BaSrPdMg in R3m by PBEsol (remark: doubtful) → average band velocity magnitude at E_F 2.934 10⁵ m/s
Ag₃SO₄F in P4̄3m by SevenNet-l3i5 (machine-learned potential) → bulk modulus B 58 GPa
Sr3Bi2O8 in R-3m by PBEsol → volume 17 Å³/atom
Pb5SSe4 in I4/mmm by HSE06 → calculated direct band gap 0.751 eV
ordered W₀.₅Mo₀.₅Al in Pm by MACE-MPA-0 (machine-learned potential) → shear modulus (VRH average) 73.00 GPa, Young's modulus (Voigt–Reuss–Hill average) 196.2 GPa, Voigt-Reuss-Hill Poisson ratio ν_VRH 0.343, polycrystalline P-wave velocity 5.779 km s⁻¹, polycrystalline shear wave velocity 2.822 km s⁻¹, Debye temperature (elastic) 381.7 K
ordered Mg₀.₂₅Cd₀.₂₅Hg₀.₅S in P3m1 by PBEsol → elastic constant C13 43.64 GPa, elastic constant C33 90.14 GPa, elastic constant C44 14.21 GPa, Voigt-Reuss-Hill Poisson ratio ν_VRH 0.374, polycrystalline P-wave velocity 3.795 km s⁻¹, polycrystalline shear wave velocity 1.704 km s⁻¹
ordered Cd₀.₈Hg₀.₂Se₀.₂Te₀.₈ in I4̄, under uniaxial strain of +2.4% in the [110] direction by rev-vdW-DF2 (remark: doubtful: the gap is so narrow that the bands may be crossed or inverted) → calculated bandgap energy 0.1 eV
Zn₆S₃Se₂Te in P3m1, +0.75% (0001) biaxial strain by Stillinger-Weber (force field) → E(ε) − E(0) 1.364 meV per atom, average in-plane stress (tensile positive) 1.291 GPa